r2SCAN meta-GGA run on AlTiSiN in P63mc, (10-10) surface, 4.9 Å film finished: film thickness (nucleus to nucleus) = 5.294 Å
HSE06 hybrid DFT run on Ba2SH2 in P-3m1, (10-11) surface, 10.2 Å film finished: film thickness (nucleus to nucleus) = 9.662 Å, separation of the closest pair of atoms = 2.465 Å
DFT (PBEsol) run on LaHS2 in P21/m, (010) surface, 13.2 Å film finished: film thickness (nucleus to nucleus) = 11.82 Å, separation of the closest pair of atoms = 1.359 Å
DFT (PBEsol) run on ordered InAs₀.₄Sb₀.₆ in C2/m, (100) surface, 11.9 Å film finished: film thickness (nucleus to nucleus) = 11.44 Å, separation of the closest pair of atoms = 2.628 Å